Calculated properties

crystal & symmetry & method & remark & ΔH$_f$ [eV per atom] \\
\hline
La$_5$BiSe$_4$ & I4/m, no. 87 & vdW-DF-C09 & doubtful: it includes the strain energy of another functional's geometry & -1.8 \\